r2SCAN+rVV10 run on bare Co(0001), reaction Ru(EtCp)2 → Ru(EtCp)* + EtCp* (Ru(EtCp)2 = bis(ethylcyclopentadienyl)ruthenium) at a full inhibitor layer of trimethoxy(propyl)silane (bound by Si(nPr)(OMe)3 → SiC6H15O3* + ½ H2; 1.4 per nm²), 1.47 nm² cell (remark: not checked against measurements) finished: reaction energy (from the separated reactants to the adsorbed products) = -0.90 eV
rev-vdW-DF2//r2SCAN+rVV10 run on disordered RuO2 layer on Ru(0001), with 3.8 OH per nm² (a model of ruthenium's native oxide), reaction RuCpEt(CO)2 → RuC7H5O2* + C2H5* (RuCpEt(CO)2 = dicarbonyl(cyclopentadienyl)(ethyl)ruthenium), 1.57 nm² cell (remark: not checked against measurements; its electronic state is in doubt; one patch of a glass that a learned potential made) finished: reaction energy (from the separated reactants to the adsorbed products, with the surface annealed) = -1.51 eV
r2SCAN+rVV10 run on bare Rh(111), reaction [C6H6N]* + HfCl4 → Cl* + [C6H6N]HfCl3 at a full inhibitor layer of aniline (bound by aniline → C6H6N* + ½ H2; 3.0 per nm²), 0.99 nm² cell (remark: not checked against measurements; r2SCAN+rVV10's magnetism here may be an artefact) finished: reaction energy (from the separated reactants to the adsorbed products) = -1.57 eV
optB88-vdW//r2SCAN+rVV10 run on hydroxylated monoclinic ZrO2(-111), with 4.5 bridging OH per nm², carrying the product of O-H* + Ru(PhEt)(Et-chd) → O-Ru(PhEt)(Et-chd·H)*, reaction Ru(PhEt)(Et-chd·H)* + H2 → Ru(Et-chd·H)(H2)* + PhEt (with further changes of bonds, with the co-reactant's H-H bond parted), supercell area of 1.33 nm² (remark: not checked against measurements; other bonds change too) finished: reaction energy (from the separated reactants to the adsorbed products) = -0.42 eV, reaction energy (from the separated reactants to the separated products) = 0.45 eV, desorption energy of the gaseous product = 0.87 eV
r2SCAN+rVV10 run on dried amorphous SiO2, with strained, exposed Si and 1.4 free OH per nm², reaction [C4H9S]* + Ru(EtCp)2 → EtCp* + [C4H9S]Ru(EtCp) (Ru(EtCp)2 = bis(ethylcyclopentadienyl)ruthenium) at a full inhibitor layer of butanethiol (bound by BuSH → C4H9S* + H*; 0.7 per nm²), 1.45 nm² cell (remark: not checked against measurements; one patch of a glass that a learned potential made; the slab has a lower form) finished: reaction energy (from the separated reactants to the adsorbed products) = 0.82 eV, reaction energy (from the separated reactants to the separated products) = 2.24 eV
rev-vdW-DF2//r2SCAN+rVV10 run on Ru (0001), bare, reaction Co(iPr-amd)2 → C16H33CoN4* + H* (by C-H scission; Co(iPr-amd)2 = bis(N,N'-diisopropylacetamidinato)cobalt), supercell area of 1.57 nm² (remark: not checked against measurements) finished: reaction energy (from the separated reactants to the adsorbed products, with the surface annealed) = -4.27 eV
rev-vdW-DF2//r2SCAN+rVV10 run on amorphous HfO2 with 6.7 OH per nm², reaction [C4H9S]* + LaCp3 → C5H5* + [C4H9S]La(C5H5)2 (LaCp3 = tris(cyclopentadienyl)lanthanum) at a full inhibitor layer of butanethiol (bound by BuSH + OH* → C4H9S* + H2O; 3.3 per nm²), less one molecule per cell,, 1.19 nm² cell (remark: not checked against measurements; one patch of a glass that a learned potential made) finished: reaction energy (from the separated reactants to the separated products) = 1.95 eV
rev-vdW-DF2//r2SCAN+rVV10 run on TiN(111) with θ(O) = 1 at the next N sites and θ(H) = 1/3 on top of the O, reaction Ru(tmm)(CO)3 → Ru(tmm)(CO)2* + CO (Ru(tmm)(CO)3 = tricarbonyl(trimethylenemethane)ruthenium) at a full inhibitor layer of 3-hexyne (bound by hexyne + H* → C6H11*; 3.1 per nm²), less one molecule per cell,, supercell area of 1.62 nm² (remark: not checked against measurements; a spectator ligand has slipped on or left its metal) finished: reaction energy (from the separated reactants to the separated products) = 2.81 eV
HSE06-D3(BJ)//r2SCAN+rVV10 run on hydroxylated h-La₂O₃(0001) with 10.0 OH nm⁻², reaction HfCl4 → HfCl3* + Cl* at a full inhibitor layer of butanethiol (bound by BuSH + OH* → C4H9S* + H2O; 5.8 per nm²), less one molecule per cell,, supercell area of 1.20 nm² (remark: not checked against measurements; other bonds change too; the inhibitors move aside, over an unknown barrier; the slab has a lower form; the surface has many forms, and lower ones may exist) finished: reaction energy (from the separated reactants to the adsorbed products) = -1.81 eV
rev-vdW-DF2//r2SCAN+rVV10 run on W (110), bare, reaction Hf(NMe2)4 → C8H23HfN4* + H* (by C-H scission; Hf(NMe2)4 = tetrakis(dimethylamido)hafnium) at a full inhibitor layer of phenol (bound by phenol → C6H5O* + ½ H2; 2.7 per nm²), supercell area of 1.48 nm² (remark: not checked against measurements; a product has no bond to the surface, and might desorb) finished: reaction energy (from the separated reactants to the adsorbed products) = -0.14 eV
r2SCAN+rVV10 run on Cu (100), bare, reaction Hf(NMe2)4 → Hf(NMe2)3* + NMe2* (Hf(NMe2)4 = tetrakis(dimethylamido)hafnium) at a full inhibitor layer of aniline (bound by aniline → C6H6N* + ½ H2; 3.9 per nm²), supercell area of 1.01 nm² (remark: not checked against measurements; the inhibitors move aside, over an unknown barrier) finished: reaction energy (from the separated reactants to the adsorbed products) = 0.98 eV
ωB97M-V//r2SCAN+rVV10 run on amorphous MoO3 with 4.1 OH per nm² (a model of molybdenum's native oxide), reaction O-H* + HfCl4 → O-HfCl3* + HCl at a full inhibitor layer of ethanol (bound by EtOH + OH* → C2H5O* + H2O; 3.4 per nm²), 1.46 nm² cell (remark: not checked against measurements; a structure isn't fully relaxed; one patch of a glass that a learned potential made; the separated products may be too high) finished: reaction energy (from the separated reactants to the separated products) = 0.08 eV
optB88-vdW//r2SCAN+rVV10 run on wurtzite CoO(0001) with 5.7 bridging OH per nm² (a model of cobalt's native oxide), carrying the product of MoOF4 → MoOF3* + F*, reaction MoOF3* + H2 → MoHOF2* + HF, 1.40 nm² cell (remark: not checked against measurements; its electronic state is in doubt; the precursor's own reaction is doubtful; this method nearly closes the oxide's gap) finished: reaction energy (from the separated reactants to the adsorbed products) = 1.14 eV, desorption energy of the gaseous product = 0.43 eV
r2SCAN+rVV10 run on Mo (110), bare, reaction [C8H17O3P]H* + MoO2Cl2 → [C8H17O3P]MoOCl2(OH)* at a full inhibitor layer of octylphosphonic acid (bound by OctPO3H2 → PC8H18O3* + ½ H2; 5.9 per nm²), less one molecule per cell,, supercell area of 1.54 nm² (remark: not checked against measurements; other bonds change too; the reference layer relaxed to a lower form) finished: reaction energy (from the separated reactants to the adsorbed products) = -0.78 eV
r2SCAN+rVV10 run on bare c-TaN(100) (distorted), reaction C2H3O2* → CH3* + CO2 at a full inhibitor layer of acetic acid (bound by AcOH → C2H3O2* + ½ H2; 5.2 per nm²), supercell area of 1.54 nm² (remark: this method missed its lab check on layers' densities and losses; the ideal slab's distortion is peculiar to this cell) finished: reaction energy (to the adsorbed products) = 2.14 eV
ωB97M-V//r2SCAN+rVV10 run on amorphous Si₃N₄ film surface with NH₂ and NH site densities of 4.3 and 4.3 nm⁻², respectively, reaction [C6H5O]* + Ru(tmm)(CO)3 → [C6H5O]Ru(tmm)(CO)2* + CO (Ru(tmm)(CO)3 = tricarbonyl(trimethylenemethane)ruthenium) at a full inhibitor layer of phenol (bound by phenol → C6H5O* + H*; 1.7 per nm²), supercell area of 1.16 nm² (remark: not checked against measurements; a product has no bond to the surface, and might desorb; its edge-sharing tetrahedra may be unusually reactive; one patch of a glass that a learned potential made; the slab has a lower form) finished: reaction energy (from the separated reactants to the adsorbed products) = 0.62 eV, reaction energy (from the separated reactants to the separated products) = 0.82 eV
rev-vdW-DF2//r2SCAN+rVV10 run on amorphous WO3 with 4.1 OH per nm² (a model of tungsten's native oxide), reaction O-H* + Mo(PhEt)2 → O-Mo(PhEt)(PhEt·H)* (Mo(PhEt)2 = bis(ethylbenzene)molybdenum), 1.46 nm² cell (remark: not checked against measurements; one patch of a glass that a learned potential made; the path runs on past a lower product) finished: reaction energy (from the separated reactants to the adsorbed products) = -0.90 eV
r2SCAN+rVV10 run on Si(100)-(2×1), with one H on each dimer atom, carrying the product of Mo(MeCp)(CO)2(NO) → Mo(MeCp)(CO)(NO)* + CO, reaction MoH(MeCp)(CO)(NO)* + H2 → MoH2(CO)(NO)* + MeCpH, supercell area of 1.18 nm² (remark: not checked against measurements; other bonds change too) finished: reaction energy (from the separated reactants to the adsorbed products) = 1.34 eV, desorption energy of the gaseous product = 1.84 eV
ωB97M-V//r2SCAN+rVV10 run on amorphous Si₂N₂O with surface coverages of 1.7 nm⁻² for NH₂, 3.4 nm⁻² for OH and 3.4 nm⁻² for NH, reaction O-H* + Ru(PhEt)(Et-chd) → O-Ru(Et-chd)(PhEt·H)* (Ru(PhEt)(Et-chd) = (1-ethyl-1,4-cyclohexadiene)(ethylbenzene)ruthenium), supercell area of 1.18 nm² (remark: not checked against measurements; its edge-sharing tetrahedra may be unusually reactive; one patch of a glass that a learned potential made; the slab has a lower form) finished: reaction energy (from the separated reactants to the adsorbed products, with the surface annealed) = -0.07 eV
optB88-vdW//r2SCAN+rVV10 run on amorphous Al2O3 with 7.2 OH per nm², reaction O-H* + Ru(C6H6)(chd) → O-Ru(C6H6)(chd·H)* (Ru(C6H6)(chd) = (benzene)(1,3-cyclohexadiene)ruthenium), 1.11 nm² cell (remark: not checked against measurements; one patch of a glass that a learned potential made; other bonds change too; the slab has a lower form) finished: reaction energy (from the separated reactants to the adsorbed products, with the surface annealed) = -1.34 eV
HSE06-D3(BJ)//r2SCAN+rVV10 run on amorphous Ta2O5 with 4.7 OH per nm², carrying the product of Ru(chd)(CO)3 → Ru(chd)(CO)2* + CO, reaction Ru(chd)(CO)2* + H2 → RuH(CO)2(chd·H)* (and then RuC8H10O2 leaves to the gas), 1.27 nm² cell (remark: not checked against measurements; one patch of a glass that a learned potential made; the precursor's own reaction is doubtful; the slab has a lower form) finished: reaction energy (from the separated reactants to the adsorbed products) = -0.63 eV, reaction energy (from the separated reactants to the separated products) = 0.76 eV, desorption energy of the gaseous product = 1.39 eV